Calculated properties

We ran EAM (force field) on FeCo3 (space group P-3m1) and found that its bulk modulus is 165 GPa.

We ran PET-OMat-S (machine-learned potential) on CuCo2Ni (space group R-3m) and found that its elastic constant C44 is 67.54 GPa, its Poisson's ratio (Hill average) is 0.311, its longitudinal speed of sound in a polycrystal is 5.705 km/s, its transverse speed of sound in a polycrystal is 2.990 km/s and its elastic Debye temperature is 446.9 K.

We ran HSE06@PBE on GaIn2P3 (space group P3m1) and found that its calculated band gap is 1.3 eV.

We ran PW91 on ordered Hg0.375Zn0.625S (space group P3m1) and found that its calculated band gap is 0.5 eV.

We ran LDA on a two-dimensional structure of SbNbC2 (uniaxially strained in-plane by +1.2%, normal to a shortest lattice vector) and found that its mean electron mass is 0.27 electron masses.

We ran MACE-MPA-0 (machine-learned potential) on ordered Mg0.4Zn0.6O (space group R3m) ((10-10)-plane biaxial strain: -3%, cell clamped out of plane) and found that its energy relative to the unstrained cell is 21.01 meV/atom and its mean in-plane stress, positive in tension is -9.634 GPa.

When AgMo (space group Pmma) (same cell size and shape as MoIr) is calculated with PBEsol, the calculated band gap is 0.0 eV.

We ran AM05 on SrYCoO4 (space group Cmcm) (Amm2 order with 78% unlike pairs) (remark: doubtful: it includes the strain energy of another functional's geometry) and found that its energy relative to the I4mm order is 42.19 meV/atom.

We ran PET-OMat-S (machine-learned potential) on ZnPt2Se3 (space group P-3m1) and found that its volume is 20 Å³ per atom.

We ran PBE on WHfO5 (space group Pm) and found that its density is 7.470 g/cm³, its mean distance to the nearest neighbour is 1.905 Å, its lattice constant a is 3.914 Å, its lattice constant b is 3.825 Å, its lattice constant c is 6.659 Å and its β of the conventional cell is 99.54 °.

We ran PBEsol on 10H-SiC (space group P3m1) ((0001)-plane biaxial strain: +3.6%, cell clamped out of plane) and found that its energy relative to the unstrained cell is 46.84 meV/atom and its mean in-plane stress, positive in tension is 18.63 GPa.

We ran MACE-MPA-0 (machine-learned potential) on Ta2LiAgO6 (space group R3) and found that its elastic constant C44 is 57.68 GPa, its Poisson's ratio (Hill average) is 0.258, its longitudinal speed of sound in a polycrystal is 4.990 km/s, its transverse speed of sound in a polycrystal is 2.849 km/s and its elastic Debye temperature is 412.6 K.